First-principles data

With rev-vdW-DF2//r²SCAN+rVV10, we obtain for the reaction Al(Me2amd)3* → Al vacancy + Al(Me2amd)3(g) (Me2amd = N,N'-dimethylacetamidinate) at a top Al atom (originally bonded to 5 F) on AlF3 (amorphous) (1.39 nm^2 surface supercell) (remark: not checked against measurements; a state may be metastable; one site of one small amorphous model) a desorption energy of the volatile etch product of 3.29 eV.